DFT results

According to r2SCAN meta-GGA, 155Gd Mössbauer spectroscopy of gadolinium vanadium oxide (GdV2O4) [C2, monoclinic] has a ⟨δ⟩ relative to the SmPd3 source of 0.53 mm/s.

According to r2SCAN meta-GGA, the 155Gd Mössbauer spectrum of PbGd2Si2S8 [Cc] has a ⟨δ⟩ relative to the SmPd3 source of 0.61 mm/s.

According to r2SCAN meta-GGA, 155Gd Mössbauer spectroscopy of thallium gadolinium copper sulfide (Tl2Gd3Cu5S8) [Cm, monoclinic] has a ⟨δ⟩ relative to the SmPd3 source of 0.54 mm/s.

According to r2SCAN meta-GGA, the 155Gd Mössbauer spectrum of Gd3Mg2Au3In [Amm2] has a ⟨δ⟩ relative to the SmPd3 source of 0.34 mm/s.

At the r2SCAN+rVV10 level, 155Gd Mössbauer spectroscopy of Gd2O2BrCl [P4mm, tetragonal] shows a ⟨δ⟩ relative to the SmPd3 source of 0.53 mm/s.

According to r2SCAN meta-GGA, 155Gd Mössbauer spectroscopy of Gd2FeSbO7 [Imma, orthorhombic] has a ⟨δ⟩ relative to the SmPd3 source of 0.57 mm/s.

According to r2SCAN meta-GGA, the 155Gd Mössbauer spectrum of Gd4B4O11F2 [C2/c] has a ⟨δ⟩ relative to the SmPd3 source of 0.59 mm/s.

At the r2SCAN meta-GGA level, 155Gd Mössbauer spectroscopy of Gd3Ni2 intermetallic [C2/m, monoclinic] shows a ⟨δ⟩ relative to the SmPd3 source of 0.06 mm/s.